[r2SCAN+rVV10] ZrSnS4 (space group Imm2, #44): volumetric mass density = 3.957 g/cc, average nearest-neighbor distance ⟨d_NN⟩ = 2.411 Å, lattice parameter a = 3.668 Å, lattice constant b = 5.320 Å, lattice parameter c = 14.55 Å, average distance from the S site to its first coordination shell = 2.555 Å
[evGW@r2SCAN] AlTiTaO6 (space group P4_2nm, #102): computed minimum direct band gap = 4.582 eV
[MACE-MPA-0 (machine-learned potential)] LuBiO4 (space group I41/a): formation energy = -2.20 eV/atom
[PET-OMat-S (machine-learned potential)] TiTa4Mo (space group F-43m, #216) (remark: without LO-TO splitting): highest-frequency Γ mode without LO–TO splitting = 281 cm^-1
[DFT-PBEsol] ScTi2AlO6 (space group R3, #146): volume per atom = 10.2 Å3/atom
[rVV10] C2H4Sb4 (space group Cc, #9), at 3 GPa: lowest zone-centre optic mode frequency (negative when imaginary) = 56.91 cm^-1
[rev-vdW-DF2] lead(IV) iodide (space group I-42m, #121): volume per atom = 45.0 Å3/atom
[DFT-PBEsol] Ba2SrRu3O9 (space group R-3m, #166), at 6 GPa: volume per atom = 12.6 Å3/atom
[DFT (r2SCAN)] Cu2CdSnSeTe3 (space group Aem2, #39): volume per atom = 28.8 Å3/atom
[SOGGA] NiPd7B4 (space group Cm, #8), -2.4% uniaxial strain along [001]: electronic DOS in a window of about ±0.4 eV centered on the Fermi energy = 0.294 states/eV per atom
[DFT (r2SCAN)] TiPtNiZn (space group I-4m2): electronic DOS in a window of about ±0.2 eV centered on the Fermi energy = 0.422 states/eV per atom, average Fermi velocity = 1.988 10⁵ m/s
[MS-PBEl] SrZn5 (space group F-43m, #216), on the lattice of SrAg5: electronic DOS in a window of about ±0.2 eV centered on the Fermi energy = 0.380 states/eV per atom